First-principles data

Task: estimate the PBEsol result for tetragonal AgF4Sb (P4/mmm, tetragonal).
Answer: Im(ñ) at 193 nm 0.728

Task: estimate the PBEsol result for orthorhombic CdO3Ti (Pnma, orthorhombic) (remark: doubtful: two programs disagree under PBEsol).
Answer: Im(ñ) at 193 nm 1.240

Task: estimate the PBEsol result for trigonal BiCsHIn (P3m1, trigonal).
Answer: Im(ñ) at 193 nm 1.417

Q: What does GAM give for LiSeAsS (Cm)?
A: The Im(ñ) at 193 nm is 1.418.

Q: What does PBEsol give for orthorhombic AlRbS2 (Ama2, orthorhombic)?
A: The Im(ñ) at 193 nm is 1.411.

Q: What does PBEsol give for rhombohedral AlInLa2O6 (R-3, rhombohedral)?
A: The Im(ñ) at 193 nm is 0.975.

Task: estimate the PBEsol result for ZnSnO3 (P4/mbm).
Answer: Im(ñ) at 193 nm 1.153

Q: What does r2SCAN give for cubic Au (Fm-3m, cubic) (+1.5% biaxial strain in (111), no Poisson relaxation)?
A: The Im(ñ) at 193 nm is 1.340.

Q: What does SOGGA give for cubic AsRh4Sb3Ti4 (P-43m, cubic)?
A: The Im(ñ) at 193 nm is 2.133.

Q: What does HSE06 give for cubic KNbO3 (uniaxial strain ε = +1% along [001]) (remark: doubtful: two programs disagree under PBEsol)?
A: The Im(ñ) at 193 nm is 1.249.

Task: estimate the PBEsol result for trigonal LaN2OTa (P3221, trigonal).
Answer: Im(ñ) at 193 nm 1.470

Task: estimate the r2SCAN result for monoclinic NaO5PZr (C2/c, monoclinic) (under biaxial strain of +3.6% in the (001) plane) (remark: doubtful).
Answer: Im(ñ) at 193 nm 0.806

Q: What does PBEsol give for tetragonal GaInLi2S4 (I-42m, tetragonal)?
A: The Im(ñ) at 193 nm is 1.757.

Q: What does PBEsol give for Mg2Cd2ZnS5 (Imm2)?
A: The Im(ñ) at 193 nm is 1.670.

Q: What does OFR2 give for ScB3N4 (Amm2) (Imm2 order) (remark: doubtful: a label or description may not fit the structure that was computed)?
A: The Im(ñ) at 193 nm is 1.128.

Task: estimate the PBEsol result for trigonal BeGeNa2Sb2 (P3m1, trigonal).
Answer: Im(ñ) at 193 nm 2.090

Q: What does r2SCAN give for wolframite InTaO4 (P2/c) (remark: doubtful: two programs disagree under PBEsol)?
A: The Im(ñ) at 193 nm is 1.457.

Q: What does r2SCAN give for hexagonal BaO3Rh (P63/mmc, hexagonal) (remark: doubtful: two programs disagree under PBEsol)?
A: The Im(ñ) at 193 nm is 1.141.

Task: estimate the G0W0+BSE result for orthorhombic AsF3 (Ama2, orthorhombic).
Answer: Im(ñ) at 193 nm 0.000

Q: What does G0W0+BSE give for tetragonal Ca2F7K3 (I4/mmm, tetragonal)?
A: The Im(ñ) at 193 nm is 0.000.

Task: estimate the PBEsol result for trigonal AlGa4InN6 (P3, trigonal).
Answer: Im(ñ) at 193 nm 1.421

Q: What does MGGAC give for orthorhombic Br3Cl4Cs4IPb2 (Amm2, orthorhombic) (remark: doubtful)?
A: The Im(ñ) at 193 nm is 0.709.

Task: estimate the PBEsol result for orthorhombic Al4As3Ga4P5 (Pmm2, orthorhombic) (at p = 8 GPa) (remark: doubtful).
Answer: Im(ñ) at 193 nm 2.916

Task: estimate the PBEsol result for ZnPb3O4 (Amm2).
Answer: Im(ñ) at 193 nm 1.491

Q: What does PBEsol give for cubic Br6NaV (F-43m, cubic)?
A: The Im(ñ) at 193 nm is 0.149.

Task: estimate the HSE06 result for orthorhombic SeTe7Zn8 (Pmm2, orthorhombic) (shear strain of +3.6% between the [100] and [001] directions) (remark: doubtful).
Answer: Im(ñ) at 193 nm 2.234

Q: What does EV93 give for trigonal AlInO8W2 (P-3m1, trigonal)?
A: The Im(ñ) at 193 nm is 1.393, the polarization-averaged long-wavelength refractive index is 1.777 and the n_e − n_o is -0.043.

Q: What does PBEsol give for orthorhombic Ca2O4Ru (Cmce, orthorhombic) (at p = 8 GPa) (remark: doubtful: two programs disagree under PBEsol)?
A: The Im(ñ) at 193 nm is 1.115.

Task: estimate the PBEsol result for monoclinic Cu2MgSSe3Si (Cm, monoclinic).
Answer: Im(ñ) at 193 nm 2.026

Q: What does PBEsol give for rhombohedral Hg2Mg2S3Se (R3m, rhombohedral)?
A: The Im(ñ) at 193 nm is 1.694.

Task: estimate the PBEsol result for orthorhombic Ag2BiCs4P (Amm2, orthorhombic).
Answer: Im(ñ) at 193 nm 0.978